TASK run on In dangling bond (backed by two P and one O) with Si in place of the In near the interface of Al2O3 on In-terminated InP(001), 0.4 Å deep in InP, from interface 1 at its cation-terminated top (001) face bordering Al2O3 (remark: one site in one model; one charge is only metastable; a nearby site is lower; a lower state of another sort isn't counted; the same calculation in HSE06 missed its lab check) finished: transition level above valence band of InP (0/-1) = 2.71 eV